Calculated properties

When thallium lead vanadium oxide (Tl2PbVO4) (space group Pnma, no. 62) is calculated with r²SCAN+U (remark: the magnetic order is undecided), the largest atomic moment is 0.74 μB, the magnetisation is 0.07 T and the lead of parallel spins over the best other order is 0.0 meV per magnetic atom.
We ran r²SCANh on CdGa30P30S (space group R3, no. 146) and found that its calculated band gap with spin-orbit coupling is 2.29 eV, its density is 4.17 g/cm³ and its energy above competing phases is 14 meV/atom.